First-principles data

Task: estimate the Boltzmann equation in PET-MAD, on a structure that the potential relaxed and DFT didn't result for WTi₃C₄ (P6₃/mmc, no. 194) (temperature: 300).
Answer: average phonon linewidth as a percentage of frequency at 300 K from a BTE calculation with a machine learning potential (MLP) 0.58 %, κC/(κP + κC) at 300 K (phonon BTE, ML potential) 0.98 %, proportion of heat-carrying phonon scattering due to 4-phonon interactions at 300 K (Peierls-Boltzmann equation, machine-learning force field) 5.4 % and κ-weighted median phonon MFP (MLIP, BTE, 300 K) 39.2 nm